DFT results

With r²SCAN, we obtain for an O atom (neighbours Zn at 1.93 Å (which has 3 O), Zn at 2.05 Å (5 O), Ga at 2.06 Å (5 O), In at 2.19 Å (5 O); 2.49 Å from the defect) at an O vacancy holding one H (charge +1; as H on metal; the missing O was bonded to 1 In, 1 Ga and 1 Zn; nearest metals Ga at 1.7 Å, Zn at 1.8 Å, In at 2.3 Å, Zn at 3.4 Å and In at 3.5 Å) in a-InGaZnO (In:Ga:Zn = 5:1:3) (remark: such values missed their lab check; a learned potential made the glass) a quadrupole coupling C_Q of ¹⁷O of 2.42 MHz and a field-gradient asymmetry η of 0.46.
Calculations on a free-standing (110) film of 6 cation layers cut from tetragonal (P42/nmc) ZrO2 (indexed on a 3.6 × 3.6 × 5.2 Å cell, with 1 NH3 taken up on each face per 26 Å² cell) with one-shot HSE06 on r2SCAN+rVV10 orbitals and geometries (remark: not checked against measurements; the bare film is only metastable; it may have no barrier to the lower form; only metastable) yield an energy change from the bare film (per NH3 taken up, negative if favorable) of -0.916 eV.
Calculations on an In atom (neighbours O at 2.04, 2.06, 2.06 and 2.11 Å; nearest metal Zn at 2.91 Å; 5.27 Å from the defect) at an O vacancy with one H 4.3 Å away (charge 0; as H on metal; the missing O was bonded to 2 In and 2 Zn; the metals nearest to the vacant site are Zn at 1.9 Å, In at 2.1 Å, Zn at 2.2 Å, Zn at 2.6 Å and Zn at 3.2 Å) in a-InGaZnO (In:Ga:Zn = 1:1:2) with HSE06 on r2SCAN geometries (remark: a learned potential made the glass; it may ionize in a larger cell; this form is never the stable one in HSE06) yield a net s spin on the atom (in its PAW sphere) of 0.003 electrons, a net p spin on the atom (in its PAW sphere) of 0.001 electrons and a net d spin on the atom (in its PAW sphere) of 0.000 electrons.
Calculations on an extra Y atom in amorphous Zr2Al2O7 (charge +3, mean over cells) with HSE06 on r2SCAN geometries (remark: not checked against measurements; a learned potential made the glass; a lower path may be missing) yield a barrier to migrate 10 Å from its lowest site of 4.34 eV.
With PBEsol on rescaled r2SCAN geometries, we obtain for a free-standing 0.7 nm thick (110) film of Nb (Im-3m, no. 229) (slab of 3 atomic layers, ordered H adlayer (6.4 atoms/nm²) on the top surface, 300 K, transport along [001]) (remark: not checked against measurements) a ballistic conductance per width (Fermi level shifted by -0.2 eV) of 13.3 G₀/nm, a ballistic conductance per width (Fermi level shifted by -0.1 eV) of 13.6 G₀/nm, a ballistic conductance per width (Fermi level shifted by +0.1 eV) of 12.0 G₀/nm and a ballistic conductance per width (Fermi level shifted by +0.2 eV) of 11.8 G₀/nm.
With r2SCAN ΔSCF on r2SCAN+rVV10 geometries, we obtain for a surface In atom (bonded to 5 O, and to Cl of the adsorbate; 1.0 Å below the adsorbate-free surface's top heavy atom; one of 2 alike) beside reacted TaCl5 (split into Cl4Ta (on In and O) and Cl (on In)) on bare bixbyite In2O3(111) (coverage 0.56 per nm²) (remark: its lab check passed, but had no case like this; other products may be lower) a core-level In 3d5/2 binding-energy shift (relative to the substrate's own line) of 0.10 eV, an initial-state part of the In 3d5/2 shift (relative to the substrate's own line) of 0.04 eV and a final-state (screening) part of the In 3d5/2 shift (relative to the substrate's own line) of 0.06 eV.
Calculations on a loss peak (mostly the O-H stretch of weakly hydrogen-bonded OH bonded to Si; the higher in wavenumber of 2 such) in the infrared difference spectrum (after less before, reacting groups only, field normal to the surface, 20 cm-1 line width) of the step O-H* + MoCl5 → O-MoCl4* + HCl on hydroxylated α-cristobalite SiO<sub>2</sub>(101) (single silanols, 4.9 OH/nm²) (cell covering 1.6 square nanometres) with r2SCAN+rVV10 (remark: not checked against measurements; the product may have lower forms) yield an infrared intensity lost (per cell, as that of one line of the same height) of 12 km/mol.
Calculations on Ca on the Si site (Ca<sub>Si</sub>) in 4H-SiC (P6<sub>3</sub>mc, no. 186) (4H polytype, charge -1, spin 1/2, on the quasi-cubic site of Si, about Cs symmetry, nucleus: C with 4 Si at 1.87 to 1.90 Å, 2.73 Å from the atom with the most spin, mean of 2 alike) with r2SCAN on HSE06 geometries (remark: in a test radical the isotropic part was over 25% off the all-electron value) yield an isotropic ¹³C hyperfine coupling a of 18.5 MHz and an axial ¹³C hyperfine coupling b (A∥ = a + 2b) of 6.44 MHz.
With transition-state theory on r2SCAN+rVV10, we obtain for a single Zn adatom on Si(100)-(2×1), with one OH and one H on each dimer, and every OH on the same side of the row (remark: this method missed its lab check on barriers; the adatom is only metastable, as it can react with the surface) a rate per path of hopping in the easiest direction (25 °C) of 1.7e+09 s⁻¹, a rate per path of hopping in the easiest direction (100 °C) of 9.4e+09 s⁻¹, a rate per path of hopping in the easiest direction (250 °C) of 6.7e+10 s⁻¹ and a rate per path of hopping in the easiest direction (400 °C) of 2e+11 s⁻¹.
With r2SCAN on r2SCAN+rVV10 geometries, we obtain for a surface Ta atom (bonded to 3 N, and to Mo of the adsorbate; level with the adsorbate-free surface's top heavy atom) beside reacted MoCl5 (split into Cl2Mo (on Ta) and 3 × Cl (on Ta)) on bare θ-TaN(0001), ending in Ta (adsorbed at an areal density of 1.12/nm²) (remark: the surface is metastable, as it has a lower form; other products may be lower) a Bader charge of Ta (ground state) of 0.85 e and a Bader charge of Ta (with the core hole, counting its charge) of 0.13 e.
With LAK on r2SCAN geometries, we obtain for an In atom (with a share of the trapped electrons; neighbours O at 2.06, 2.12, 2.36 and 2.36 Å; nearest metal Ga at 2.60 Å; 3.05 Å from the defect) at interstitial H (charge -1; as a hydroxyl; nearest metals Ga at 2.5 Å, Ga at 2.6 Å, In at 2.8 Å, In at 3.0 Å and In at 3.1 Å) in amorphous In-Ga mixed oxide with a molar In-to-Ga ratio of 1:2 (remark: such values missed their lab check, which had only other elements; a learned potential made the glass; metals trap two of the electrons, and in HSE06 such forms are almost never as stable as charge +1; includes a lasting rearrangement of the glass) a quadrupole coupling C_Q of ¹¹⁵In of -422 MHz and a field-gradient asymmetry η of 0.82.
Calculations on the reaction Ti(N(CH3)2)3(Cp)* → Ti(CH3NCH2)(N(CH3)2)2(Cp)* + H* on Si-terminated C54-TiSi2(111) precovered with 3.3 N(CH3)2 per nm² (1.82 nm² of surface per periodic cell) with harmonic transition-state theory on RPBE//rev-vdW-DF2 (remark: the surface itself rearranges; may be too fast, as any rise to the separated fragments isn't counted) yield a log10 of the reaction probability per collision from the gas (300 °C, if the layer doesn't block it) of -24.5.
With r2SCAN+rVV10//rev-vdW-DF2, we obtain for the reaction cyclo[C(CC)CCHCHCH]* → CCHCHCHCCC* on Al/Ru-terminated RuAl(110) (remark: the same calculation in rev-vdW-DF2 missed its lab check; the slab's lower magnetic state isn't used) an activation barrier from the adsorbed reactant of 1.14 eV.
With ωB97M-V//ωB97X-D3(BJ), we obtain for the product complex of the gas-phase protolysis TaH(CH3O)4 + H2 → TaH2(CH3O)3 + CH3OH (singlet) (remark: not checked against measurements) an enthalpy at 298 K relative to the separated reactants of 80.9 kJ/mol.
Calculations on the Ge-Zr pair (Ge<sub>Y</sub>–Zr<sub>Y</sub>) in cubic Y<sub>2</sub>O<sub>3</sub> (charge +1, spin 1/2, on the Y site with 6 O at a mean 2.28 Å and the Y site with 6 O at a mean 2.28 Å, about C1 symmetry, nucleus: O with 1 Ge at 1.84 Å and 3 Y at 2.33 to 2.44 Å, 1.84 Å from the atom with the most spin) with r2SCAN on HSE06 geometries (remark: this charge is never the stable one; in a test radical the isotropic part was over 25% off the all-electron value) yield an isotropic ¹⁷O hyperfine coupling a of -50.7 MHz and an axial ¹⁷O hyperfine coupling b (A∥ = a + 2b) of -13.8 MHz.
Calculations on the S-W pair (S<sub>O</sub>–W<sub>Hf</sub>) in baddeleyite-type HfO<sub>2</sub> (charge +1, spin 1/2, on the O site with 4 Hf at a mean 2.20 Å, about C1 symmetry, nucleus: W with 6 O at 1.86 to 2.37 Å and 1 S at 2.27 Å, part of the defect and with the most spin) with DD-PBE0 on HSE06 geometries (remark: transition-metal guests' couplings missed their lab check; the orbital term is left out, and may be large; the isotropic part lacks core polarization) yield an axial ¹⁸³W hyperfine coupling b (A∥ = a + 2b) of 34.0 MHz.